* Zr4VC5 (space group R-3m, rhombohedral), +1.5% (0001) biaxial strain: PET-MAD-S 1.6 (machine-learned potential) volume 12.5 Å³/atom
* In2GaAlSb4 (space group P3m1, trigonal), +1.2% (0001) biaxial strain: PBEsol energy relative to the unstrained cell 2.671 meV/atom, mean in-plane stress, positive in tension 1.125 GPa
* InAl2N3 (space group Cm, monoclinic), +1% (010) biaxial strain: PBEsol energy relative to the unstrained cell 2.515 meV/atom, mean in-plane stress, positive in tension 3.459 GPa
* GeScInSe4 (space group I-4m2, tetragonal), +3% equibiaxial strain in (001), other strain components zero: PBEsol (remark: doubtful) density of states within about 0.2 eV of the Fermi level 0.232 states/eV per atom
* In3GaPAs3 (space group Pm, monoclinic), +2.4% equibiaxial strain in (100), other strain components zero: PBEsol mean distance to the nearest neighbour 2.557 Å, shortest distance from In to its first shell of neighbours 2.574 Å, longest distance from In to its first shell of neighbours 2.688 Å
* Te-I, +1% (0001) biaxial strain: PBE lattice constant a 4.560 Å, lattice constant c 5.918 Å, density 5.964 g/cm³, mean distance to the nearest neighbour 2.885 Å, shortest distance from Te to its first shell of neighbours 2.885 Å, longest distance from Te to its first shell of neighbours 2.885 Å; vs measured: unstrained Te (A8, P3121): density = 6.23 g/cm³ (X-ray); unstrained Te (selenium type, hexagonal, P3121): a = 4.457, c = 5.929 Å
* K2TaNbO6 (space group R3m, rhombohedral): revPBE (remark: doubtful) hole mass (harmonic mean over directions) 1.444 m_e
* PbZrO3 (space group P4mm, tetragonal), +2% (001) biaxial strain: rev-vdW-DF2 hole mass (harmonic mean over directions) 0.594 m_e
* Sn3GeSe8 (space group P2/m, monoclinic): MACE-MPA-0+D3(BJ) (machine-learned potential) lowest optical phonon at the zone centre (negative if imaginary) 20.43 cm⁻¹
* TiSnS4, freestanding sheet, constrained to the ZrSnS4 lattice: r2SCAN ionization energy 6.93 eV
* SnSi2 (space group I-4m2): PBEsol bulk modulus 70 GPa
* GaB3N2As2 (space group Pmm2), at 4 GPa: rVV10 lattice constant a 3.171 Å, lattice constant b 6.152 Å, lattice constant c 5.502 Å, density 4.332 g/cm³, mean distance to the nearest neighbour 1.634 Å, shortest distance from As to its first shell of neighbours 1.888 Å